First-principles data

| Crystal | Space group | System | Functional | Remark | Result |
|---|---|---|---|---|---|
| hydroxylated α-Al2O3(0001), with 15.3 bridging OH per nm² | - | C atom (in a molecule with no bond to the surface; bonded to 2 H, O and C; one of 4 alike) of intact adsorbed Si(OEt)4, coverage 0.73 per nm² | r²SCAN ΔSCF on r²SCAN+rVV10 geometries | not checked against measurements | core-level C 1s binding-energy shift relative to C bonded to 2 H, O and C in gaseous Si(OEt)4 -0.85 eV; initial-state part of the C 1s shift (relative to C bonded to 2 H, O and C in gaseous Si(OEt)4) -0.01 eV; final-state (screening) part of the C 1s shift (relative to C bonded to 2 H, O and C in gaseous Si(OEt)4) -0.84 eV |
| monoclinic ZrO2 | P21/c | N on O's site next to Sc on Zr's site, charge -1, spin 1/2, on the O site with 4 Zr at a mean 2.21 Å, about C1 symmetry, nucleus: Zr with 6 O at 2.09 to 2.25 Å and 1 N at 2.21 Å, 2.21 Å from the atom with the most spin | PBEsol on HSE06 geometries | this charge is never the stable one | Voronoi atomic spin population ρ -0.007 electrons |